DFT results

Q: What does DFT-PBEsol give for GaAuZr4N2 [P-6m2]?
A: The resistivity ρ at 300 K is 50.9 μΩ·cm.

Q: What does N12 give for scandium oxysulfide (Sc2O2S) [P-3m1]?
A: The E_f is -2.95 eV per atom.
In experiments on Sc2O2S (hexagonal, P63/mmc), the formation enthalpy is -1828 kJ/mol (298 K).

Task: estimate the DFT (r2SCAN) result for L12 NiAu3 (remark: without LO-TO splitting).
Answer: ω_max(Γ) 167 cm⁻¹

Task: estimate the DFT-PBEsol result for InAgC4N4 [P-43m] (at 6 GPa).
Answer: min. optical phonon freq. at Γ (imag. as negative) -106.5 cm⁻¹, average high-frequency dielectric constant 2.563, directionally averaged long-wavelength refractive index 1.601 and optical birefringence (extraordinary minus ordinary) 0.000